Task: estimate the rSCAN result for the (0001) face of α-gallium oxide (6.7 Å thick).
Answer: electron affinity 3.67 eV
Experimentally, Ga2O3 (C2/m) has an electron affinity of 4 eV.